compound  symmetry  case  method  computed lowest direct QP bandgap (G0W0, before subtracting the exciton binding energy) [eV]
Ca3Hf2O7  Cmcm  gap: G0W0  G₀W₀@r2SCAN  6.24
PbB2Se4  P21/c  -  derived from G₀W₀@r2SCAN  2.30